[DFT-HSE06] strontium nickel tin oxide SrNi2Sn2O7 (I4/mmm): theoretical band gap = 3.2 eV
[DFT-r2SCAN] Sr-Zr-Nb-Ir compound SrZrNbIr2 (I-4m2) (remark: metallic, and in good metals electrons carry most of the heat): bulk/shear modulus ratio = 2.90, longitudinal acoustic velocity = 4.42 km s⁻¹, sound velocity v_T (shear mode) = 2.15 km s⁻¹, v_m = 2.41 km s⁻¹, characteristic Debye temperature Θ = 256 K, minimum lattice thermal conductivity = 0.62 W m⁻¹ K⁻¹
[r²SCAN shifted to the HSE06 gap] K2Li2PuS4 (C2/m): principal refractive index at 589 nm (axis nearly normal to the ab plane) = 2.17, index of refraction at 21° to the b-axis for a wavelength of 589 nm = 2.44, refractive index at 589 nm in a direction 23° from the a axis = 2.69
[DFT-r2SCAN] thulium palladium germanide TmPd2Ge (Pnma): real permittivity ε′ at 633 nm = 4.2, ε″(633 nm) = 23
[DFT-r2SCAN] Na6O(AsO4)Cl (F-43m): occupation n_4s per As atom = 0.5, centroid of the occupied As 4s PDOS (E_VBM = 0) = -8.83 eV, occupation n_4p per As atom = 1.2, centroid of the occupied As 4p PDOS (E_VBM = 0) = -5.33 eV, occupation n_2p per O atom = 5.2, centroid of the occupied O 2p PDOS (E_VBM = 0) = -2.45 eV
[r²SCAN+rVV10] C8H14N2O7S2 (P2/c): nearest-neighbour bond length d(H–O) = 0.98 angstrom, nearest-neighbour bond length d(C–H) = 1.09 angstrom, nearest-neighbour bond length d(C–O) = 1.22 angstrom, nearest-neighbour bond length d(C–N) = 1.28 angstrom, nearest-neighbour bond length d(C–S) = 1.76 angstrom
[DFT-r2SCAN] Sc2(SeO3)3 (P63/m): occupation n_3d per Sc atom = 1.2, centroid of the occupied Sc 3d PDOS (E_VBM = 0) = -2.84 eV, occupation n_4p per Se atom = 2.1, centroid of the occupied Se 4p PDOS (E_VBM = 0) = -4.45 eV, occupation n_2p per O atom = 4.9, centroid of the occupied O 2p PDOS (E_VBM = 0) = -2.25 eV
[DFT-r2SCAN] Y-Ru-Pd compound Y4Ru3Pd (P4/mmm): compression modulus = 114 GPa